Computed values

FrLiMnSe2 (I-4m2, #119) by r²SCAN+rVV10 → ΔHf -1.3 eV/atom
IrCuAg (P4/nmm, #129) by r2SCAN → nearest-neighbour bond length d(Ir–Cu) 2.64 Å, Ir–Ir nearest-neighbor distance 2.64 Å, nearest-neighbour bond length d(Cu–Ag) 2.72 Å